First-principles data

Calculations on the reaction AlCl3F* → AlCl3* + F* on Al-terminated RuAl(100) with r2SCAN+rVV10//rev-vdW-DF2 (remark: the same calculation in rev-vdW-DF2 missed its lab check) yield a forward activation barrier from the adsorbed reactant of 0.82 eV. With DFT (r2SCAN), we obtain for an In atom (neighbours O at 2.13, 2.17, 2.17, 2.18, 2.21 and 2.31 Å; nearest metal Zn at 3.01 Å; 3.83 Å from the defect) at interstitial H (charge 0; as H on metal; nearest metals Zn at 1.7 Å, Zn at 2.0 Å, Ga at 2.6 Å, Ga at 3.3 Å and In at 3.3 Å) in amorphous oxide with a metal composition of In:Ga:Zn = 1:1:2 (remark: a learned potential made the glass; the structure isn't a minimum in HSE06; this form is never the stable one in HSE06) a s-projected atomic spin population (PAW sphere) of -0.003 electrons, a p-orbital spin population in the atom's PAW sphere of -0.002 electrons and a l = 2 spin population in the atom's PAW augmentation sphere of 0.001 electrons. With HSE06-D3(BJ)//r2SCAN+rVV10, we obtain for the ligand transfer F* + AlCl(CH3)2 → Cl* + AlF(CH3)2, which hands Cl to a top Zr atom (originally bonded to 6 F; already with 1 Cl in place of as many F) on β-ZrF4(100) surface (1.54 nm² supercell) (remark: r2SCAN+rVV10 missed its lab check on barriers; a higher saddle may lie on the way; a lower path may exist) an activation energy E_a, referenced to the adsorbed state of 0.64 eV, a saddle-point energy relative to the separated reactants of -1.06 eV, an E_TS − E_products(ads) of 0.54 eV and an overall activation energy with desorption included, taken as the largest climb from any state to a later one of 2.12 eV. With LAK with a full core hole on r2SCAN geometries, we obtain for an O atom (neighbours Ga at 1.90 Å (which has 3 O), Ga at 1.90 Å (4 O), Zn at 2.01 Å (4 O); 2.37 Å from the defect) at an O vacancy (charge 0; the missing O was bonded to 1 Ga and 3 Zn; nearest metals Zn at 2.1 Å, Zn at 2.1 Å, Zn at 2.5 Å, Ga at 2.6 Å and Ga at 3.1 Å) in amorphous oxide with a metal composition of In:Ga:Zn = 1:3:6 (remark: such values missed their lab check; a learned potential made the glass) an oxygen K-edge absorption threshold shift ΔE relative to the same atom in the absence of the defect of 0.39 eV and a centre-of-gravity shift of the O K-edge absorption spectrum with respect to the same atom in the defect-free cell of -0.22 eV. Calculations on one Re atom on a perfect, vacancy-free 1H-WS2 ML sheet (freestanding) with RPBE on r2SCAN+rVV10 geometries (remark: not checked against measurements; assumes that the spin changes freely; a lower state that displaces an atom of the sheet isn't counted) yield a through-plane migration barrier across the sheet from the deepest site of 2.71 eV. Calculations on thermal ALD of Al3Ti on Al-terminated Al3Ti(110) using Ti(C6H6)2, AlCl3 and H2 in sequence (doses: 10 Pa for 2 s then 100 Pa for 10 s then 100 Pa for 10 s, with 5 s purges) with a mean-field microkinetic model on r2SCAN+rVV10//rev-vdW-DF2 (worse than guessing on published processes) (remark: this model missed its lab check; the model has no sink for the precursor's carbon, so any that stays limits growth; saturation is unsure, as dense layers rebuild the surface; no growth of Al3Ti, with solid TiC favoured; that may be false, as this functional puts deposition too far uphill; not yet steady; the lack of growth may be false, as a ligand can't leave in the model) yield a net Al GPC at 300 °C of -0.020 atoms/nm² and a net Ti GPC at 300 °C of -0.0066 atoms/nm². Calculations on the TiCl4* + AlH3* ⟶ AlH3Cl* + TiCl3* step at the Al-terminated γ-TiAl (110) slab with harmonic transition-state theory on RPBE//rev-vdW-DF2 yield a 200 °C forward rate constant per site at unit coverages, log10(k/s⁻¹) of 7.0, a 300 °C forward rate constant per site at unit coverages, log10(k/s⁻¹) of 7.9 and a 400 °C forward rate constant per site at unit coverages, log10(k/s⁻¹) of 8.6. Calculations on one Ni atom on free-standing monolayer 1H-WSe2 with one W vacancy with r2SCAN+rVV10 (remark: not checked against measurements; the saddle is unconfirmed; assumes that the spin changes freely; leaving the opening costs more) yield a permeation barrier through the sheet from the upper side, relative to the adsorption site where the atom lands of 0.35 eV and a penetration barrier from below, relative to the landing site of 0.35 eV. With HSE06 on r2SCAN geometries, we obtain for an O atom (neighbours Zn at 1.96 Å (which has 4 O), In at 2.09 Å (6 O), In at 2.17 Å (3 O), In at 2.55 Å (6 O); 4.23 Å from the defect) at an O vacancy holding one H (charge 0; as H on metal; the missing O was bonded to 2 In, 1 Ga and 1 Zn; nearest metals Ga at 2.0 Å, In at 2.1 Å, In at 2.2 Å, Zn at 2.4 Å and In at 3.4 Å) in amorphous In-Ga-Zn oxide (In:Ga:Zn = 5:1:3) (remark: not checked against measurements; a learned potential made the glass; this form is never the stable one in HSE06) a ¹⁷O isotropic hyperfine coupling constant of -28.4 MHz, a ¹⁷O hyperfine coupling A_xx (smallest-magnitude principal value) of -17.7 MHz, a principal ¹⁷O hyperfine coupling constant of intermediate magnitude of -17.9 MHz and a largest-magnitude principal value of the ¹⁷O hyperfine tensor of -49.6 MHz. With PBEsol (partly with r2SCAN force constants) + T-matrix and Boltzmann transport, we obtain for Si substituting for Al (Si_Al) in zinc-blende AlAs (F-43m, cubic) (charge +1, defect conc. 1E20 cm-3, w/o free-carrier scattering) (remark: the same calculation in r2SCAN missed its lab check on dopants that give free carriers) a κ_L (300 K, defect mass perturbation only) of 70.5 W m-1 K-1. Calculations on C substituting for N (C_N) in beta-Si3N4 (C3 geometry, q = +1) with DFT (r2SCAN) yield a d(C–N) at the defect of 1.729 angstrom and a total magnetic moment (spin contribution) of 0 μ_B. Calculations on the etch step *RuCl2 + *Cl → RuCl3(g) (the Ru is an adatom, and takes Cl from the terrace) on Ru(0001) with a terrace Cl coverage of 1.0 nm⁻² (1.01 nm² supercell) with rev-vdW-DF2//r2SCAN+rVV10 (remark: not checked against measurements) yield a reaction energy with the product kept adsorbed in its lowest-energy geometry found of 1.02 eV. Calculations on amorphous indium zinc oxide (In:Zn = 5:1 in atomic ratio) with interstitial oxygen (where at net charge 0 the defect is a peroxide dumbbell, its two O ends bound to In at 2.16/2.24 Å and 2.16/2.28 Å respectively) with hybrid DFT (HSE06) (remark: a learned potential made the glass; not checked against measurements, and a related check on crystals missed; one site in one model; includes a lasting rearrangement of the glass) yield a charge-state transition level (2−/0) referenced to the VBM of 1.42 eV. With a collision-limit estimate on r2SCAN-D4//PBE0-D3(BJ), we obtain for the gas-phase reaction Zr(NMe2)3(dmp) → Zr(NMe2)3 + dmp (dmp: 3-dimethylaminopropyl) (remark: not checked against measurements) a log10 of the upper limit to the high-pressure-limit rate constant (s⁻¹) at 200 °C of -12.4, a log10 of the upper limit to the high-pressure-limit rate constant (s⁻¹) at 300 °C of -6.4 and a log10 of the upper limit to the high-pressure-limit rate constant (s⁻¹) at 400 °C of -2.3. With RPBE//r2SCAN+rVV10, we obtain for the reaction BuSH → C4H9S* + H* (BuSH = butanethiol) on clean Mo(110) surface (surface cell area 1.12 nm²) (remark: r2SCAN+rVV10 missed its lab check on barriers) an activation energy E_a referenced to the adsorbed state of 0.15 eV and a ΔE‡ relative to the separated reactants of -0.59 eV. Calculations on the bond scission step MoN(CO)3* → Mo(CO)3* + N* on the Mo/N-terminated (001) facet of β-Mo2N with harmonic transition-state theory on optB88-vdW//rev-vdW-DF2 (remark: the same calculation in rev-vdW-DF2 missed its lab check on barriers) yield a log₁₀ of the forward rate constant k_f (s⁻¹) at 200 °C of 8.3, a log₁₀ of the forward rate constant k_f (s⁻¹) at 300 °C of 9.2, a log₁₀ of the forward rate constant k_f (s⁻¹) at 400 °C of 9.8 and a 300 °C reverse rate constant per site at unit coverages, log10(k/s⁻¹) of 8.1.